DFT results

Crystal & System & Functional & Remark & Result \\
\hline
substrate-free Hf0.5Zr0.5O2 film 8 cation layers thick, cut parallel to the (011) plane of the monoclinic P21/c crystal & alternating Hf and Zr planes, 2×1 supercell, clean surfaces & r2SCAN+rVV10 & not checked against measurements & mean bond length of O bound to 2 cations (at the surface) 1.98 Å; mean Bader charge of O bound to 2 cations (at the surface) -1.21 e; mean bond length of O bound to 3 cations (at the surface) 2.12 Å; mean Bader charge of O bound to 3 cations (at the surface) -1.32 e \\
Sr-Ti co-doped wurtzite AlN with 25% Sr and 25% Ti on the cation sites & fully relaxed Al24Sr12Ti12N48 supercell, one special quasi-random structure & r2SCAN+rVV10 & - & mean Born effective charge of Al (perpendicular to c) 2.75 e; mean Born effective charge of Al (along c) 2.86 e; mean Born effective charge of Sr (perpendicular to c) 2.36 e; mean Born effective charge of Sr (along c) 2.42 e; mean Born effective charge of Ti (perpendicular to c) 3.46 e; mean Born effective charge of Ti (along c) 3.38 e \\